With DFT-PBEsol, we obtain for CsK$_3$Pd$_2$Cl$_8$ [Fmmm] a mean electron effective mass of 1.09 electron masses.

Calculations on an isolated sheet of ScAgP$_2$S$_6$ [P$\bar{3}$1c] (2L) with DFT (r2SCAN) yield a mean electron effective mass of 2.86 electron masses.

Calculations on Ba$_2$ZrTiO$_6$ [Fm$\bar{3}$m] with LDA+U yield a mean electron effective mass of 0.58 electron masses.

With PBE+D3(BJ), we obtain for ScAsSe$_2$Te [R3m] (remark: doubtful: the gap is so narrow that the bands may be inverted) a mean electron effective mass of 0.58 electron masses.

Calculations on WMoO$_6$ [Pm] with DFT-PBE (remark: doubtful) yield a mean electron effective mass of 0.84 electron masses.

Calculations on GeBiSbTe4 [R3m] with GLLB-SC (remark: doubtful) yield a mean electron effective mass of 0.15 electron masses.

Calculations on Sc$_4$SbAs$_3$Se$_8$Te$_4$ [R3m] with PBE+D3(BJ) yield a mean electron effective mass of 0.63 electron masses.

Calculations on InGa2Al2Sb5 [Cm] with DFT (r2SCAN) yield a mean electron effective mass of 0.04 electron masses.

Calculations on MoSTe [P6$_3$mc] with PBE+D3(BJ) yield a mean electron effective mass of 0.51 electron masses.

Calculations on BaCu2O2 [I41/amd] with TPSS yield a mean electron effective mass of 0.35 electron masses.

Calculations on NaAgP$_4$Bi$_2$Se$_{12}$ [P1] with r2SCAN+rVV10 yield a mean electron effective mass of 1.03 electron masses.

Calculations on ScAl$_2$InO$_6$ [R3] with DFT-PBEsol yield a mean electron effective mass of 0.41 electron masses.

Calculations on SrCa2Ga3Ge3H3 [R3] with revPBE+D3(BJ) yield a mean electron effective mass of 0.26 electron masses.

With DFT-PBE, we obtain for B$_2$TaNbO$_8$ [I$\bar{4}$m2] (remark: doubtful) a mean electron effective mass of 4.28 electron masses.

Calculations on M-YTaO4 [C2/c] with r2SCAN+D3(BJ)-ATM (remark: doubtful) yield a mean electron effective mass of 1.37 electron masses.

Calculations on a sheet of InGaS2 [P-3m1] (1 layer) with PBE+D3(BJ) yield a mean electron effective mass of 0.22 electron masses.

With DFT (r2SCAN), we obtain for Zn$_5$CdS$_2$Se$_4$ [R3] a mean electron effective mass of 0.15 electron masses.

With DFT (LDA), we obtain for an isolated sheet of SnHfO$_3$ [R$\bar{3}$] (2L) a mean electron effective mass of 0.92 electron masses.

Calculations on Li$_4$Zn$_4$As$_3$P [P$\bar{4}$3m] with DFT (LDA) yield a mean electron effective mass of 0.08 electron masses.

Calculations on Sr₃ZrHfSnO₉ [Amm2] with PW91 yield a mean electron effective mass of 0.47 electron masses.

Calculations on an isolated sheet of germanium arsenide (GeAs) with DFT (r2SCAN) (remark: doubtful) yield a mean electron effective mass of 0.25 electron masses.

With DFT-PBE, we obtain for Na$_2$TaNbO$_6$ [C2] (remark: doubtful) a mean electron effective mass of 2.50 electron masses.

With DFT (LDA), we obtain for HfThSi$_2$O$_8$ [I$\bar{4}$m2] a mean electron effective mass of 1.65 electron masses.

Calculations on MgSn$_3$O$_4$ [Pmm2] with rev-vdW-DF2 yield a mean electron effective mass of 0.44 electron masses.

With DFT-PBE, we obtain for Mg$_4$SnSiO$_8$ [F$\bar{4}$3m] a mean electron effective mass of 0.31 electron masses.

Calculations on In2GaAlO6 [R3] with DFT-PBEsol yield a mean electron effective mass of 0.23 electron masses.

Calculations on Ga$_4$Al$_2$P$_3$As$_3$ [Cm] with DFT-PBEsol yield a mean electron effective mass of 0.09 electron masses.

With DFT (LDA), we obtain for bismuth bromide (BiBr$_3$) [C2/m] a mean electron effective mass of 0.63 electron masses.

Calculations on an isolated sheet of Ge$_2$SSe [P2$_1$/m] (2L) with WC yield a mean electron effective mass of 0.23 electron masses.

Calculations on B$_4$PN$_3$ [P$\bar{4}$3m] with DFT-PBEsol yield a mean electron effective mass of 0.35 electron masses.

Calculations on matlockite-type bismuth oxide iodide with GLLB-SC yield a mean electron effective mass of 0.37 electron masses.

With PBE+D3(BJ), we obtain for a sheet of TiPt2S2Se4 [Cm] (1 layer) a mean electron effective mass of 0.86 electron masses.